{"formula": "free-standing (101)-oriented anatase TiO₂ film (I41/amd, 6 cation layers thick)", "case": "2×1 cell, bare, 2 Sm on Ti sites and 1 O vacancy per 39 Å² cell, dopants in the outermost cation layer", "xc": "PBEsol on r2SCAN+rVV10 geometries", "remark": "the same calculation in r2SCAN+rVV10 missed its lab check", "segregation energy from the film center, negative if favorable [eV per Sm]": -0.262}